| crystal | case | method | remark | ΔE_B(Zn 1s, initial state) with respect to the pristine-film Zn average [eV] | initial-state Zn 1s core-level binding energy shift relative to the same atom in the defect-free structure [eV] |
|---|---|---|---|---|---|
| low-density a-InGaZnO4 (ρ = 4.75 g/cm³) | Zn atom (bonded to 4 O; to 3 O without the defect; 2.55 Å from the defect) at interstitial H (charge -1; as a hydroxyl; nearest metals Ga at 2.4 Å, Zn at 2.6 Å, In at 2.8 Å, Zn at 3.3 Å and Zn at 3.4 Å) | r2SCAN meta-GGA | not checked against measurements; a learned potential made the glass; metals trap two of the electrons, and in HSE06 such forms are almost never as stable as charge +1; includes a lasting rearrangement of the glass; without the cell's charged background, about 0.2 eV higher per unit of positive charge; with the core hole its sign may differ | -0.14 | -0.95 |